r2SCAN predicts that a Li–Zn defect pair (Li_i–Zn_Ga) in wurtzite gallium(III) nitride (in the q = 0 charge state) (remark: such values missed their lab check) has an initial-state N 1s binding-energy shift from the perfect crystal (one atom 1.7 Å from the defect's centre) of -0.23 eV, an initial-state N 1s binding-energy shift from the perfect crystal (mean over 2 atoms 2.0 Å from the defect's centre) of -0.29 eV, an initial-state N 1s binding-energy shift from the perfect crystal (mean over 2 atoms 2.9 Å from the defect's centre) of 0.22 eV, an initial-state N 1s binding-energy shift from the perfect crystal (one atom 3.0 Å from the defect's centre) of -0.46 eV and an initial-state N 1s binding-energy shift from the perfect crystal (one atom 3.1 Å from the defect's centre) of 0.15 eV.